With binary-encounter-Bethe (BEB) theory on Hartree-Fock orbitals with an ωB97M-V threshold, we obtain for gaseous Ge(allyl)Cl3 (name: (allyl)trichlorogermane) (remark: not checked against measurements) a total electron-impact ionization cross section at 70 eV of 18.5 Å², a total electron-impact ionization cross section at 100 eV of 17.9 Å², a total electron-impact ionization cross section at 200 eV of 14.0 Å², a total electron-impact ionization cross section at 500 eV of 8.06 Å² and a total electron-impact ionization cross section at 1000 eV of 4.84 Å². With binary-encounter-Bethe (BEB) theory on Hartree-Fock orbitals with an ωB97M-V threshold, we obtain for gaseous Al2Me6 (name: trimethylaluminium dimer) (remark: not checked against measurements) a total electron-impact ionization cross section at 70 eV of 23.7 Å², a total electron-impact ionization cross section at 100 eV of 22.7 Å², a total electron-impact ionization cross section at 200 eV of 17.5 Å², a total electron-impact ionization cross section at 500 eV of 10.0 Å² and a total electron-impact ionization cross section at 1000 eV of 6.02 Å². With binary-encounter-Bethe (BEB) theory on Hartree-Fock orbitals with an ωB97M-V threshold, we obtain for gaseous RhMe(CO)2 (name: dicarbonyl(methyl)rhodium) (remark: not checked against measurements; Hartree-Fock's electronic state may differ from DFT's) a total electron-impact ionization cross section at 70 eV of 13.5 Å², a total electron-impact ionization cross section at 100 eV of 13.6 Å², a total electron-impact ionization cross section at 200 eV of 11.4 Å², a total electron-impact ionization cross section at 500 eV of 7.00 Å² and a total electron-impact ionization cross section at 1000 eV of 4.32 Å². With binary-encounter-Bethe (BEB) theory on Hartree-Fock orbitals with an ωB97M-V threshold, we obtain for gaseous Ru(allyl)Cl(CO)2 (name: (allyl)dicarbonylchlororuthenium) (remark: not checked against measurements; Hartree-Fock's electronic state may differ from DFT's) a total electron-impact ionization cross section at 70 eV of 19.8 Å², a total electron-impact ionization cross section at 100 eV of 19.7 Å², a total electron-impact ionization cross section at 200 eV of 16.1 Å², a total electron-impact ionization cross section at 500 eV of 9.74 Å² and a total electron-impact ionization cross section at 1000 eV of 5.97 Å².